Calculated properties

## ordered HfS0.5Se1.5 (space group P3m1, no. 156), P_S center, 1 in every 4 substituted
r2SCAN+D3(BJ) results
remark: doubtful
net μ_spin per cell: 0.222 μB
highest spin magnetic moment among all atomic sites: 0.031 μB

## BeCdSeTe (space group P3m1, no. 156), Sb_Se center, with 11.1% antimony
PBEsol results
remark: doubtful: the moment doesn't fit the electron count, so bands are partly filled on this k-mesh
net μ_spin per cell: 0.503 μB
highest spin magnetic moment among all atomic sites: 0.096 μB

## zinc metasilicate (space group Imm2, no. 44), neutral Zn_Si center (site 2 of 2), 30 atoms per supercell
PBEsol results
remark: doubtful: the moment doesn't fit the electron count, so bands are partly filled on this k-mesh
net μ_spin per cell: 1.55 μB
highest spin magnetic moment among all atomic sites: 0.102 μB

## LuGaAl2O6 (space group R3), neutral Al vacancy (site 2 of 2), 40-atom cell
PBE results
net μ_spin per cell: 3 μB
highest spin magnetic moment among all atomic sites: 0.362 μB

## Li2MgMn3O8 (space group R-3m, no. 166), neutral Mg_Mn center, 56 atoms per supercell
PBE results
net μ_spin per cell: 31 μB
highest spin magnetic moment among all atomic sites: 2.430 μB

## BaHfO2S (space group P4mm, no. 99), neutral Hf_i center, 30 atoms per supercell
PBE results
remark: doubtful
net μ_spin per cell: 0.251 μB
highest spin magnetic moment among all atomic sites: 0.394 μB

## ordered W0.5Mo0.5Se2 (space group P-6m2, no. 187), neutral Mo_Se center (next to 3 W), 24 atoms per supercell
rev-vdW-DF2 results
net μ_spin per cell: 1.996 μB
highest spin magnetic moment among all atomic sites: 1.439 μB

## lithium indium oxide (space group I4_1/amd, no. 141), Ni_Li center, doped with 25% nickel and biaxially strained by +1.2% in the (001) plane
PBEsol results
remark: doubtful: the moment doesn't fit the electron count, so bands are partly filled on this k-mesh
net μ_spin per cell: 1.209 μB
highest spin magnetic moment among all atomic sites: 1.103 μB

## aluminum thiophosphate (space group I-4, no. 82), neutral Al_P center, 30 atoms per supercell
mBJ results
net μ_spin per cell: 2 μB
highest spin magnetic moment among all atomic sites: 0.345 μB

## InGaPAs (space group P3m1), Pb substituting for In, 1 in 9
PBEsol results
remark: doubtful
net μ_spin per cell: 0.248 μB
highest spin magnetic moment among all atomic sites: 0.027 μB

## Fe2PCl, Si_P center in a sheet, with 25% silicon
PBEsol results
remark: doubtful: differences from other cells or methods may come from unequal k-meshes, smearings or other settings
net μ_spin per cell: 17.34 μB
highest spin magnetic moment among all atomic sites: 2.123 μB

## hexagonal lanthana (space group P-3m1, no. 164), N_O center (4-fold site), 1 in every 18 substituted
PBE results
net μ_spin per cell: 1 μB
highest spin magnetic moment among all atomic sites: 0.577 μB

## germanium nitride (space group I-43d, no. 220), neutral Vac_Ge center, 28 atoms per supercell
PBEsol results
net μ_spin per cell: 4 μB
highest spin magnetic moment among all atomic sites: 0.775 μB

## Cd2SSe (space group R3m), neutral Cd vacancy (next to 1 S and 3 Se), 28-atom cell
PBEsol results
remark: doubtful
net μ_spin per cell: 0.487 μB
highest spin magnetic moment among all atomic sites: 0.045 μB

## Mg3Zn5O8 (space group Amm2), neutral Zn vacancy (site 3 of 3), 32-atom cell
LDA results
net μ_spin per cell: 1.962 μB
highest spin magnetic moment among all atomic sites: 0.283 μB

## RuAl2 (space group I4/mmm), Au substituting for Ru, 1 in 9
LDA results
remark: doubtful: the moment doesn't fit the electron count, so bands are partly filled on this k-mesh
net μ_spin per cell: 0.524 μB
highest spin magnetic moment among all atomic sites: 0.082 μB